First-principles data

When a neutral arsenic vacancy defect (Vac$_{\mathrm{As}}$) (site 3 of 4) in In$_7$P$_2$As$_4$Sb (#1) (42-atom cell, from the pure elements) is calculated with r²SCAN (remark: doubtful), the defect formation energy is 2.87 eV.
When a neutral cobalt vacancy defect (Vac$_{\mathrm{Co}}$) in pyrite CoS$_2$ (24-atom cell) is calculated with LDA, the D(E) averaged from about 0.4 eV below to about 0.4 eV above E$_F$ is 0.497 states/eV per atom, the spin polarization around the Fermi energy is 35.92 %, the total magnetic moment per cell is 4.847 μ_B and the maximum local spin moment is 0.656 μ_B.
We ran M06-SX on a neutral silicon-on-zinc antisite defect (Si$_{\mathrm{Zn}}$) (site 2 of 3) in La$_2$Zn$_4$Al$_3$Si (#115) (40-atom cell) and found that its D(E) averaged from about 0.4 eV below to about 0.4 eV above E$_F$ is 0.191 states/eV per atom.
When the (11$\bar{2}$0) face of Sr$_2$AsCl (#166) (6.7 Å film) is calculated with GGA-PBEsol, the EA is 2.98 eV.